As3Ni5Sr [Cmcm] / r²SCAN / density: 7.50 g cm⁻³ / energy relative to the most stable decomposition products: -61 meV atom⁻¹ / cohesive energy per atom: 4.29 eV atom⁻¹ / total DOS at the Fermi energy: 0.51 per eV per atom
Co4Fe3Ga [P4/mmm] / r²SCAN / density: 8.59 g cm⁻³ / energy relative to the most stable decomposition products: 0 meV atom⁻¹ / cohesive energy per atom: 4.70 eV atom⁻¹ / total DOS at the Fermi energy: 0.17 per eV per atom
BaF6Ti [R-3m] / r2SCAN+U+rVV10 / density: 4.42 g cm⁻³ / energy relative to the most stable decomposition products: -98 meV atom⁻¹
two-layer pseudowollastonite (CaSiO3) [C2/c] / r²SCAN / density: 2.93 g cm⁻³ / energy relative to the most stable decomposition products: 17 meV atom⁻¹ / cohesive energy per atom: 6.30 eV atom⁻¹ [experimental value: density 2.91 g/cm³ (pseudowollastonite)]
F5K2NaOTi [I4] / r²SCAN / density: 3.02 g cm⁻³ / energy relative to the most stable decomposition products: -5 meV atom⁻¹ / cohesive energy per atom: 4.78 eV atom⁻¹
B6Nb5 [Cmmm] / r²SCAN / density: 7.40 g cm⁻³ / energy relative to the most stable decomposition products: 0 meV atom⁻¹ / cohesive energy per atom: 7.14 eV atom⁻¹ / total DOS at the Fermi energy: 0.27 per eV per atom
BiIn2Sm [P4/mmm] / r²SCAN / density: 8.98 g cm⁻³ / energy relative to the most stable decomposition products: 85 meV atom⁻¹ / total DOS at the Fermi energy: 0.43 per eV per atom
MgO4Te [P21/c] / r2SCAN+rVV10 / density: 5.41 g cm⁻³ / energy relative to the most stable decomposition products: -54 meV atom⁻¹ / cohesive energy per atom: 4.46 eV atom⁻¹
HfPd4Rh [Cmmm] / r²SCAN / density: 12.74 g cm⁻³ / energy relative to the most stable decomposition products: 23 meV atom⁻¹ / cohesive energy per atom: 5.29 eV atom⁻¹ / total DOS at the Fermi energy: 0.62 per eV per atom
PtSiZr [Pnma] / r²SCAN / density: 10.64 g cm⁻³ / energy relative to the most stable decomposition products: -119 meV atom⁻¹ / cohesive energy per atom: 6.58 eV atom⁻¹ / total DOS at the Fermi energy: 0.09 per eV per atom
Bi2CaMn2 [P-3m1] / r²SCAN / density: 6.69 g cm⁻³ / energy relative to the most stable decomposition products: -12 meV atom⁻¹ / cohesive energy per atom: 3.04 eV atom⁻¹
Ag3In3Mg [R-3] / r²SCAN / density: 7.40 g cm⁻³ / energy relative to the most stable decomposition products: 26 meV atom⁻¹ / cohesive energy per atom: 2.59 eV atom⁻¹ / total DOS at the Fermi energy: 0.24 per eV per atom
AuGa2 [Fm-3m] / r²SCAN / density: 9.85 g cm⁻³ / energy relative to the most stable decomposition products: -79 meV atom⁻¹ / cohesive energy per atom: 3.26 eV atom⁻¹ / total DOS at the Fermi energy: 0.28 per eV per atom
TbV2Fe10 [Immm] / r²SCAN / density: 7.79 g cm⁻³ / energy relative to the most stable decomposition products: 61 meV atom⁻¹ / total DOS at the Fermi energy: 0.53 per eV per atom
AsCuGa2S2 [I-4m2] / r²SCAN / density: 4.74 g cm⁻³ / energy relative to the most stable decomposition products: 39 meV atom⁻¹ / cohesive energy per atom: 3.65 eV atom⁻¹
Ba2InNbO6 [Fm-3m] / r²SCAN / density: 6.70 g cm⁻³ / energy relative to the most stable decomposition products: -61 meV atom⁻¹ / cohesive energy per atom: 5.90 eV atom⁻¹
Ba2PtAl [R3m] / r²SCAN / density: 5.40 g cm⁻³ / energy relative to the most stable decomposition products: 56 meV atom⁻¹ / cohesive energy per atom: 4.00 eV atom⁻¹ / total DOS at the Fermi energy: 0.89 per eV per atom
Cu2Er2In [P4/mbm] / r²SCAN / density: 9.44 g cm⁻³ / energy relative to the most stable decomposition products: -38 meV atom⁻¹ / total DOS at the Fermi energy: 0.76 per eV per atom
ThRu2B2 [Fddd] / r²SCAN / density: 10.18 g cm⁻³ / energy relative to the most stable decomposition products: -53 meV atom⁻¹ / cohesive energy per atom: 6.81 eV atom⁻¹ / total DOS at the Fermi energy: 0.28 per eV per atom
DyO4V [I41/amd] / r2SCAN+rVV10 / density: 5.85 g cm⁻³ / energy relative to the most stable decomposition products: -193 meV atom⁻¹
Sr4Sn3O10 [I4/mmm] / r2SCAN+rVV10 / density: 6.11 g cm⁻³ / energy relative to the most stable decomposition products: 19 meV atom⁻¹ / cohesive energy per atom: 5.35 eV atom⁻¹
kappa-AlCCo3 / r²SCAN / density: 6.97 g cm⁻³ / energy relative to the most stable decomposition products: 112 meV atom⁻¹ / cohesive energy per atom: 5.18 eV atom⁻¹ / total DOS at the Fermi energy: 0.35 per eV per atom
cubic perovskite BaO3Ru / r²SCAN / density: 7.35 g cm⁻³ / energy relative to the most stable decomposition products: 31 meV atom⁻¹ / cohesive energy per atom: 5.39 eV atom⁻¹ / total DOS at the Fermi energy: 0.25 per eV per atom
Ge4Hf5 [P21/c] / r²SCAN / density: 11.76 g cm⁻³ / cohesive energy per atom: 6.02 eV atom⁻¹ / total DOS at the Fermi energy: 0.546 per eV per atom